First-principles data

| Formula | Symmetry | Case | Functional | Remark | Electronic density of states near the Fermi level (within about 0.2 eV) [states/eV per atom] |
|---|---|---|---|---|---|
| Ti₄MoIr₃(100) slab | I4/mmm | 10.9 Å thick | MGGAC | - | 0.531 |
| CoAu3Cu2Sn6 | C2/m | (100) surface, 19.4 Å film | HISS | - | 0.337 |
| Hf₂Au₃Cu(110) slab | P4mm | 9.8 Å thick | r²SCAN | doubtful | 0.304 |
| Ru₄NiSi₅(100) slab | C2/m | 5.9 Å thick | HISS | - | 0.419 |
| Pd₃ZnIn₂ | P4/mmm | - | LDA | - | 0.355 |
| CeRu₂P₂ | I4/mmm | - | TASK | - | 0.776 |
| ZrTi3N2 | Amm2 | (010) surface, 13.9 Å film | GGA-PBEsol | - | 0.711 |
| Ti2TaAl9 | C2/m | (100) surface, 20.5 Å film | r2SCAN+SOC | - | 0.435 |
| ZrIr₂In(100) slab | I4/mmm | 6.4 Å thick | LDA | - | 0.851 |
| Nb2VAu | P4/mmm | (110) surface, 6.8 Å film | HISS | - | 0.472 |
| CaPd2Sb | Pnma | (001) surface, 9.1 Å film | HISS | - | 0.335 |
| Rh3Si | I4/mcm | - | MS1 | - | 0.756 |